Calculated properties

DFT-HSE06 predicts that orthorhombic InScTe3 in Fddd, No. 70 has a calculated smallest valence-to-conduction band separation at the same k-point of 0.55 eV and a calculated energy gap including spin-orbit interaction of 0.00 eV.
DFT-HSE06 predicts that monoclinic Cu4Dy4K2S9 in C2/m, No. 12 (remark: 4f levels left out) has a calculated smallest valence-to-conduction band separation at the same k-point of 1.99 eV and a calculated energy gap including spin-orbit interaction of 1.77 eV.